Calculated properties

| Crystal | Symmetry | Method | Result | experimental value |
|---|---|---|---|---|
| o-zirconium ruthenium phosphide | - | r²SCAN+rVV10 | ρ<sub>calc</sub> 8.15 g/cm³; formation energy ΔE<sub>cp</sub> relative to the most competing phases -148 meV atom⁻¹; cohesive energy 6.64 eV atom⁻¹; N(E<sub>F</sub>) 0.60 per eV per atom | - |
| CaGe2O5 | Cmce | r²SCAN+rVV10 | ρ<sub>calc</sub> 5.11 g/cm³; formation energy ΔE<sub>cp</sub> relative to the most competing phases 98 meV atom⁻¹; cohesive energy 5.33 eV atom⁻¹ | CaGe2O5 (phase not stated): density = 4.86 g/cm³ |
| AcAu<sub>2</sub>Cd<sub>4</sub> | P4<sub>2</sub>/mnm | r²SCAN | ρ<sub>calc</sub> 10.88 g/cm³; formation energy ΔE<sub>cp</sub> relative to the most competing phases -5 meV atom⁻¹; cohesive energy 2.57 eV atom⁻¹; N(E<sub>F</sub>) 0.33 per eV per atom | - |
| Ba<sub>4</sub>Fe<sub>4</sub>O<sub>11</sub> | P1 | r²SCAN | ρ<sub>calc</sub> 6.01 g/cm³; formation energy ΔE<sub>cp</sub> relative to the most competing phases 12 meV atom⁻¹; cohesive energy 5.35 eV atom⁻¹ | - |
| CaFe<sub>2</sub>Si<sub>4</sub>O<sub>12</sub> | C2 | r²SCAN+U | ρ<sub>calc</sub> 3.51 g/cm³; formation energy ΔE<sub>cp</sub> relative to the most competing phases 21 meV atom⁻¹ | - |
| DyMn<sub>2</sub>Ge<sub>2</sub> | I4/mmm | r²SCAN | ρ<sub>calc</sub> 7.70 g/cm³; formation energy ΔE<sub>cp</sub> relative to the most competing phases -72 meV atom⁻¹; N(E<sub>F</sub>) 0.49 per eV per atom | - |
| Np<sub>2</sub>Ni<sub>3</sub>Si<sub>5</sub> | Ibam | r²SCAN | ρ<sub>calc</sub> 8.63 g/cm³; formation energy ΔE<sub>cp</sub> relative to the most competing phases -22 meV atom⁻¹; cohesive energy 5.33 eV atom⁻¹; N(E<sub>F</sub>) 0.28 per eV per atom | - |
| ScBr3 | R-3 | r²SCAN+rVV10 | ρ<sub>calc</sub> 3.94 g/cm³; formation energy ΔE<sub>cp</sub> relative to the most competing phases -343 meV atom⁻¹; cohesive energy 4.10 eV atom⁻¹ | density = 3.914 g/cm³, cohesive energy = 3.68 eV per atom (heats of formation) |
| AgVAs<sub>2</sub>Se<sub>6</sub> | P1 | r²SCAN+rVV10 | ρ<sub>calc</sub> 5.31 g/cm³; formation energy ΔE<sub>cp</sub> relative to the most competing phases 75 meV atom⁻¹; cohesive energy 3.31 eV atom⁻¹ | - |
| V<sub>8</sub>Tc | I4/mmm | r²SCAN | ρ<sub>calc</sub> 7.01 g/cm³; formation energy ΔE<sub>cp</sub> relative to the most competing phases 3 meV atom⁻¹; cohesive energy 4.99 eV atom⁻¹; N(E<sub>F</sub>) 1.26 per eV per atom | - |
| GaSbO4 | Cmmm | GGA-PBEsol | ρ<sub>calc</sub> 6.50 g/cm³ | GaSbO4 (tetragonal, P42/mnm): density = 6.54 g/cm³ (powder, experimental density) |
| BaCa<sub>2</sub>Au<sub>4</sub> | Immm | r²SCAN+rVV10 | ρ<sub>calc</sub> 9.16 g/cm³; formation energy ΔE<sub>cp</sub> relative to the most competing phases 3 meV atom⁻¹; cohesive energy 3.92 eV atom⁻¹; N(E<sub>F</sub>) 0.38 per eV per atom | - |
| AgCu<sub>2</sub>SbSe<sub>4</sub> | I-42m | r²SCAN+rVV10 | ρ<sub>calc</sub> 5.88 g/cm³; formation energy ΔE<sub>cp</sub> relative to the most competing phases 26 meV atom⁻¹; cohesive energy 3.31 eV atom⁻¹ | - |
| Sn<sub>4</sub>(CO<sub>3</sub>)Cl<sub>6</sub>·H<sub>2</sub>O | P2<sub>1</sub>/m | r²SCAN+rVV10 | ρ<sub>calc</sub> 3.93 g/cm³; formation energy ΔE<sub>cp</sub> relative to the most competing phases 72 meV atom⁻¹; cohesive energy 3.93 eV atom⁻¹ | - |
| sodium indate (NaInO<sub>2</sub>) | R-3m | r²SCAN | ρ<sub>calc</sub> 5.70 g/cm³; formation energy ΔE<sub>cp</sub> relative to the most competing phases -171 meV atom⁻¹; cohesive energy 4.17 eV atom⁻¹ | - |
| olivine-type CaYGaO<sub>4</sub> | Pnma | r²SCAN | ρ<sub>calc</sub> 4.43 g/cm³; formation energy ΔE<sub>cp</sub> relative to the most competing phases -16 meV atom⁻¹; cohesive energy 6.02 eV atom⁻¹ | - |
| Nd<sub>2</sub>MgSnO<sub>6</sub> | P2<sub>1</sub>/c | HSE06 | ρ<sub>calc</sub> 6.95 g/cm³; formation energy ΔE<sub>cp</sub> relative to the most competing phases 8 meV atom⁻¹ | - |
| Ba<sub>2</sub>CuO<sub>2</sub>Br<sub>2</sub> | I4/mmm | r²SCAN+rVV10 | ρ<sub>calc</sub> 5.88 g/cm³; formation energy ΔE<sub>cp</sub> relative to the most competing phases 10 meV atom⁻¹; cohesive energy 4.66 eV atom⁻¹ | - |
| GaSiTe | R-3m | r²SCAN | ρ<sub>calc</sub> 4.53 g/cm³; formation energy ΔE<sub>cp</sub> relative to the most competing phases 29 meV atom⁻¹; cohesive energy 3.52 eV atom⁻¹ | - |
| Sc<sub>2</sub>SiS | I4<sub>1</sub>/amd | r²SCAN | ρ<sub>calc</sub> 3.25 g/cm³; formation energy ΔE<sub>cp</sub> relative to the most competing phases 62 meV atom⁻¹; cohesive energy 5.36 eV atom⁻¹; N(E<sub>F</sub>) 0.18 per eV per atom | - |
| Lu<sub>2</sub>SI<sub>2</sub> | R-3m | r²SCAN | ρ<sub>calc</sub> 7.27 g/cm³; formation energy ΔE<sub>cp</sub> relative to the most competing phases -4 meV atom⁻¹; cohesive energy 4.49 eV atom⁻¹; N(E<sub>F</sub>) 0.21 per eV per atom | - |
| La | Im-3m | r²SCAN | ρ<sub>calc</sub> 6.03 g/cm³; cohesive energy 3.83 eV atom⁻¹; N(E<sub>F</sub>) 1.463 per eV per atom | density = 5.98 g/cm³ (γ); La (P63/mmc): cohesive energy = 4.491 eV per atom |
| antifluorite lithium selenide | Fm-3m | r²SCAN | ρ<sub>calc</sub> 2.87 g/cm³; formation energy ΔE<sub>cp</sub> relative to the most competing phases -334 meV atom⁻¹ | density = 2.91 g/cm³ |
| monocalcium aluminate (CaAl<sub>2</sub>O<sub>4</sub>) | P2<sub>1</sub> | r²SCAN | ρ<sub>calc</sub> 2.94 g/cm³; formation energy ΔE<sub>cp</sub> relative to the most competing phases 16 meV atom⁻¹; cohesive energy 6.26 eV atom⁻¹ | CaAl2O4 (P21/c): density = 2.98 g/cm³ (printed as relative density) |